First-principles data

| Compound | Space group | System | Method | Remark | Result |
|---|---|---|---|---|---|
| ordered AlSb0.5As0.5 | I-42d | - | G0W0 from r2SCAN (with r2SCAN's spin-orbit coupling added) | - | calculated direct QP gap minus fundamental QP gap (G_0W_0, SOC included) 0.00 eV |
| ordered YGa1.5Al1.5B4O12 | P1 | - | TASK | - | calculated band gap Eg 6.99 eV |
| zinc manganese tantalum oxide Zn2MnTa2O8 | C2/c | - | HSE06 | - | calculated lowest direct bandgap 3.98 eV; calculated SOC-corrected band gap 3.93 eV |
| SrZrSe3 (strontium zirconium selenide) | Pnma | - | r2SCAN+rVV10 | - | compression modulus 52 GPa |
| manganese vanadium oxide Mn2V3O8 | C2/m | - | r2SCAN+U | - | crystal density 4.55 g/cm3; ΔE vs. competing phases 27 meV atom⁻¹ |
| orthorhombic Ca2Si | Pnma | - | r²SCAN | - | compression modulus 39 GPa |
| lanthanum thorium carbide La2Th2C3 | R-3m | compare: elements | LDA | - | V0 (LDA) 21.80 Å³ per atom; E_form calculated within the LDA -0.186 eV per atom |
| intermetallic Ca6Tl5 | Immm | - | r2SCAN+rVV10 | the magnetic order is undecided | magnetic moment 0.07 Bohr magnetons per atom |
| 211 MAX phase vanadium aluminum carbide | - | dilute Se impurity | PBEsol | - | ΔH_sol(Se on C site) 2.17 eV; E_sol(Se_C) at the solubility limit 3.65 eV; Se_C defect relaxation volume ΔV_rel 13.5 Å³ |
| AsCe3S3 | P213 | (100) surface plane | RPBE | - | N adsorption energy (RPBE) -0.19 eV |
| sodium tantalum oxide NaTa3O8 | P21/m | - | r²SCAN | - | magnetic moment 0.00 Bohr magnetons per atom |
| A-site-ordered perovskite Cu3Mn4O12Y | - | - | r²SCAN | - | modulus of rigidity (G) 115 GPa; E-modulus 295 GPa |
| calcium ruthenium silicide CaRuSi | P4/nmm | - | r²SCAN | - | crystal density 4.68 g/cm3; ΔE vs. competing phases -66 meV atom⁻¹; energy of cohesion 5.07 eV per atom; total density of states (TDOS) at EF 0.32 per eV per atom |
| TbNi2Ge2 | I4/mmm | - | r²SCAN | - | formation energy per atom -0.73 eV per atom |
| Ge3N4 (germanium nitride) | P31c | substitutional Cr impurity at the Ge site (Cr_{Ge}) | r2SCAN, against HSE06's band edges | - | donor CTL below the CB minimum 2.79 eV; acceptor level position above Ev 3.15 eV; deepest defect level measured from the nearest band edge 1.00 eV; peak emission energy Eem of the defect 2.18 eV; classical barrier for nonradiative carrier capture 1.96 eV |
| intermetallic ScMg2Cu | Cmcm | - | r²SCAN | - | compression modulus 60 GPa |
| intermetallic Ni2Sn | P63/mmc | (10-12) surface plane, NSP calculation | r2SCAN+rVV10 | - | surface energy σ 1.51 J/m² |
| double perovskite CaO6Sr2Te | - | (001) surface plane | r2SCAN+rVV10 | from the mean of two faces 1.0 eV apart; about 1.5 eV less on a face of like energy | EA (semi-local DFT) 1.09 eV; semilocal IP 5.47 eV |
| cubic Laves phase Ir2Zr | - | (211) surface plane | r²SCAN | - | workfunction 4.26 eV |
| MoCoB | Pnma | - | r2SCAN+rVV10 | - | modulus of rigidity (G) 199 GPa; E-modulus 499 GPa |
| Ti3GaC2 | P63/mmc | - | PBEsol | - | formation energy per atom -0.88 eV per atom |
| Ag2CuSbTe4 | I-42m | N interstitial (N_{i}) | r2SCAN+rVV10 | - | E_bind (single N interstitial) -2.23 eV; V(host + one N atom) − V(host) -2.9 Å³; change in the cell's net magnetic moment due to a single nitrogen interstitial 0.00 Bohr magnetons |
| LiZn2AlSe4 | I-42m | - | HSE06 | - | calculated band gap Eg 3.06 eV |
| intermetallic La2Ru | Pnma | (001) surface plane | r²SCAN | - | workfunction 2.49 eV |
| rutile tin dioxide | P42/mnm | O interstitial (O_{i}) | r2SCAN, against HSE06's band edges | - | donor CTL below the CB minimum 2.07 eV; deepest defect level measured from the nearest band edge 0.77 eV |
| Ag2S2SeSn | Cmc21 | - | r²SCAN | - | clamped-ion permittivity ε∞ computed with the r2SCAN functional 8.67 |
| SeSn2Te2 | Pnma | - | r2SCAN+rVV10 | - | magnetic moment 0.00 Bohr magnetons per atom |
| intermetallic ZrCuAu | I4mm | (110) surface plane | r²SCAN | - | surface energy σ 1.33 J/m² |
| rubidium tin oxide Rb2Sn3O7 | Pnma | - | r2SCAN+rVV10 | - | magnetic moment 0.00 Bohr magnetons per atom |
| intermetallic KAuHg | Pnma | neutral K-site vacancy (V_{K}), under potassium-rich conditions | r²SCAN | - | energy of formation 1.56 eV |
| ordered Mg0.25Cd0.6875Zn0.0625Te | I-42m | - | HSEsol | - | magnetic moment 0.00 Bohr magnetons per atom |
| AsSeZr | Immm | (010) surface plane | r2SCAN+rVV10 | - | surface energy σ 0.87 J/m² |